Fe4CoGa (P4/mmm) by PET-OMat-S (machine-learned potential) (remark: without LO-TO splitting) -> highest-frequency Γ mode without LO–TO splitting 280 1/cm
orthorhombic AsIn5Sb4 (Imm2) by PET-OMat-S+D3(BJ) (machine-learned potential) (remark: without LO-TO splitting) -> highest-frequency Γ mode without LO–TO splitting 205 1/cm
tetragonal intermetallic FeGaAl (I4mm) by SevenNet-l3i5 (machine-learned potential) (remark: without LO-TO splitting) -> highest-frequency Γ mode without LO–TO splitting 314 1/cm
tetragonal intermetallic Ir3PtAl4 (P4/mmm) by PET-MAD-S 1.6 (machine-learned potential) (remark: without LO-TO splitting) -> highest-frequency Γ mode without LO–TO splitting 421 1/cm
monoclinic barium metatantalate (C2/m) by DFT-PBEsol (remark: without LO-TO splitting) -> highest-frequency Γ mode without LO–TO splitting 835 1/cm
La3AuGa3Ge2 (P-62m) by PET-MAD-S 1.6 (machine-learned potential) (remark: without LO-TO splitting) -> highest-frequency Γ mode without LO–TO splitting 170 1/cm
monoclinic lithium thallium mercury telluride (LiTlHgTe2) (C2/m) by PET-OMAD-S (machine-learned potential) (remark: without LO-TO splitting) -> highest-frequency Γ mode without LO–TO splitting 298 1/cm
trigonal barium strontium copper silicide (BaSrCu2Si2) (P-3m1) by DFT-PBEsol (remark: without LO-TO splitting) -> highest-frequency Γ mode without LO–TO splitting 296 1/cm
Pb4SSeTe2 (C2/m) by DFT-PBEsol (remark: without LO-TO splitting) -> highest-frequency Γ mode without LO–TO splitting 165 1/cm
cubic intermetallic MgFeRhPt (F-43m) by PET-OMat-S (machine-learned potential) (remark: without LO-TO splitting) -> highest-frequency Γ mode without LO–TO splitting 315 1/cm
tetragonal intermetallic BaSr2In3 (P4/mmm) by PET-OMat-S (machine-learned potential) (remark: doubtful: it relaxed to a cell whose proportions differ from the given one's by over 8%; without LO-TO splitting) -> highest-frequency Γ mode without LO–TO splitting 101 1/cm
CoNi3Cu2 (P-3m1) by DFT-r2SCAN (remark: without LO-TO splitting) -> highest-frequency Γ mode without LO–TO splitting 282 1/cm
tetragonal intermetallic Ga2Sn2Bi (P4/mbm) by PET-OMAD-S (machine-learned potential) (remark: without LO-TO splitting) -> highest-frequency Γ mode without LO–TO splitting 146 1/cm
rhombohedral CrKSeTe (R3m) by DFT-PBEsol (remark: without LO-TO splitting) -> highest-frequency Γ mode without LO–TO splitting 241 1/cm
monoclinic intermetallic W5Mo7 (C2/m) by DFT-PBEsol (remark: without LO-TO splitting) -> highest-frequency Γ mode without LO–TO splitting 270 1/cm
Ba2CdBi2 (Cmc21) by DFT-PBEsol (remark: without LO-TO splitting) -> highest-frequency Γ mode without LO–TO splitting 119 1/cm